{"compound": "TaMo4S6Se4", "space_group": "#8", "system": "Bi_Se (site 2 of 4), substitution level 1/8", "method": "rev-vdW-DF2", "near-Fermi-level density of states (DOS, window half-width ≈ 0.4 eV) [states/eV per atom]": 0.336}
{"compound": "Si7C", "space_group": "#6", "system": "Mg_Si (site 2 of 7), substitution level 1/28", "method": "DFT (r2SCAN)", "unit-cell parameter a [Å]": 6.152, "unit cell dimension b [Å]": 3.617, "c lattice constant [Å]": 6.139, "average distance from the dopant atom to the nearest neighboring atom [Å]": 2.081, "relative change in mean atomic volume [%]": -1.498}
{"compound": "intermetallic Ba2In3Ga4Sn", "space_group": "#115", "system": "neutral Ga_i, 30-atom host supercell", "method": "DFT (PBEsol)", "near-Fermi-level density of states (DOS, window half-width ≈ 0.4 eV) [states/eV per atom]": 0.338}
{"compound": "NbRh", "space_group": "P4/mmm", "system": "(101) surface, 4.6 Å film", "method": "DFT (r2SCAN)", "remark": "doubtful: the cells may differ in a second way, such as a distortion that only some of them made, so their differences needn't come from the stated change", "average nearest-neighbour interatomic distance [Å]": 2.636, "slab thickness between the outermost nuclei [Å]": 2.650, "shortest nearest-neighbor distance [Å]": 2.636}